rhombohedral Li1 O4 Rb1 Tl2 (space group R3m), element: Li, temperature: 600, vacancies: 2; PET-MAD, by classical dynamics; log₁₀ D*(Li) (value or upper bound, 600 K, 2% Li vacancies, uMLIP MD) -5.29 cm²/s; log₁₀ Li-ion conductivity (or upper bound) at 600 K with 2% Li vacancies from MD with a universal interatomic potential -0.80 S/cm; Arrhenius activation energy of lithium diffusivity with 2% of lithium sites unoccupied from MD simulations using a foundation potential 0.26 eV
tetragonal F1 Li3 O4 S1 (space group P4/nmm), element: Li, temperature: 600, vacancies: 2; PET-MAD, by classical dynamics (remark: an upper limit); log₁₀ D*(Li) (value or upper bound, 600 K, 2% Li vacancies, uMLIP MD) -6.88 cm²/s; log₁₀ Li-ion conductivity (or upper bound) at 600 K with 2% Li vacancies from MD with a universal interatomic potential -1.73 S/cm
rhombohedral Li1 O4 Rb1 Sc2 (space group R3m), element: Li, temperature: 600, vacancies: 2; PET-MAD, by classical dynamics (remark: an upper limit); log₁₀ D*(Li) (value or upper bound, 600 K, 2% Li vacancies, uMLIP MD) -6.39 cm²/s; log₁₀ Li-ion conductivity (or upper bound) at 600 K with 2% Li vacancies from MD with a universal interatomic potential -1.91 S/cm